amorphous Si3N4 film surface with NH2 and NH site densities of 4.3 and 4.3 nm⁻², respectively, RuO4 adsorbed on a full inhibitor layer of butanoic acid (bound by nPrCOOH + NH2* → C4H7O2* + NH3; 4.3 per nm²), 1.16 nm² supercell, gas pressure 10 Pa by transition-state theory on optB88-vdW//r2SCAN+rVV10 (remark: not checked against measurements; one patch of a glass that a learned potential made; the slab has a lower form; with estimated vibrations) => log10 of the equilibrium fractional coverage by the intact molecule, ignoring reactions (250 °C) -6.0
OH-terminated amorphous SiO2 (4.1 OH nm⁻²), (cyclopentadienyl)trimethoxohafnium adsorbed on a full inhibitor layer of (dimethylamino)trimethylsilane (bound by SiMe3(NMe2) + H* → SiC3H9* + C2H7N; 2.8 per nm²), less one molecule per cell,, 1.45 nm² supercell, gas pressure 10 Pa by transition-state theory on HSE06-D3(BJ)//r2SCAN+rVV10 (remark: not checked against measurements; one patch of a glass that a learned potential made; the slab has a lower form; with estimated vibrations) => log10 of the equilibrium fractional coverage by the intact molecule, ignoring reactions (250 °C) -7.9
clean (110) surface of tungsten, HfCl4 adsorbed on a full inhibitor layer of butanoic acid (bound by nPrCOOH → C4H7O* + O* + ½ H2; 4.0 per nm²), 1.48 nm² supercell, gas pressure 10 Pa by transition-state theory on optB88-vdW//r2SCAN+rVV10 (remark: not checked against measurements; with estimated vibrations) => log10 of the equilibrium fractional coverage by the intact molecule, ignoring reactions (250 °C) -3.7
bare Ru(0001), (diisopropylamino)silane adsorbed on a full inhibitor layer of butanethiol (bound by BuSH → C4H9S* + ½ H2; 5.7 per nm²), less one molecule per cell,, 1.57 nm² cell, gas at 10 Pa by transition-state theory on rev-vdW-DF2//r2SCAN+rVV10 (remark: not checked against measurements; with estimated vibrations) => log10 of the equilibrium fractional coverage by the intact molecule, ignoring reactions (250 °C) -9.5